At the optB88-vdW//rev-vdW-DF2 level, the dissociation of adsorbed SiH2I into adsorbed SiHI and H on Mo/Si-terminated tetragonal MoSi2(110) (remark: the same calculation in rev-vdW-DF2 missed its lab check) shows an energy barrier for the surface reaction from the adsorbed initial state of 0.32 eV. At the r²SCAN ΔSCF on r²SCAN+rVV10 geometries level, an F atom (in FXe; bonded to Xe) of reacted XeF2 (split into FXe (on O) and F (on Si)) on am-SiO2 with a surface OH concentration of 4.1 per nm² (adsorption density 0.69 nm⁻²) (remark: its lab check passed, but had no case like this; one small patch, and a learned potential made the glass; the surface is metastable, as it has a lower form; other products may be lower; less sure, as electrons probably drifted into a level that the hole pulls down) shows a F 1s binding energy (referenced to the vacuum level of the adsorbate-free surface, calibrated to one measured line) of 690.01 eV.